Computed values

crystal; system; functional; remark; result
(0001)-oriented wurtzite-phase ZnO, surface-hydroxylated to 5.6 bridging OH groups/nm²; "C atom (in C4H10AlO; bonded to 3 H and C; one of 2 alike) of the adsorbed product of the step O-H* + AlMe2(OiPr) → O-AlMe(OiPr)* + CH4, 0.92 nm⁻² coverage"; r²SCAN+rVV10; "the slab has an unscreened polarization field; the product may have lower forms"; "C-H bond length (min) 1.09 angstrom; max. C-H bond distance 1.10 angstrom; interatomic distance between bonded C atoms 1.52 angstrom; height along the surface normal, measured from the adsorbate-free slab's topmost heavy atom 1.8 angstrom"
clean W(110); "C atom (bonded to 2 H, N and C; one of 3 alike) of intact adsorbed NEt3, 0.88 nm⁻² coverage"; r²SCAN+rVV10; -; "C-H bond length (min) 1.09 angstrom; max. C-H bond distance 1.11 angstrom; interatomic distance between bonded C and N atoms 1.50 angstrom; interatomic distance between bonded C atoms 1.52 angstrom; height along the surface normal, measured from the adsorbate-free slab's topmost heavy atom 3.0 angstrom"
Al2O3 (amorphous, bare surface); C atom (bonded to 3 H, and to Al of the surface) of intact adsorbed GaMe3, 0.90 nm⁻² coverage; r²SCAN+rVV10; "one small patch, and a learned potential made the glass; partly dissociated, with a bond stretched by over 18%; at best metastable, as a reacted form is lower"; "C-H bond length (min) 1.09 angstrom; max. C-H bond distance 1.10 angstrom; bond length between adsorbate C and surface Al 2.03 angstrom; height along the surface normal, measured from the adsorbate-free slab's topmost heavy atom 1.8 angstrom"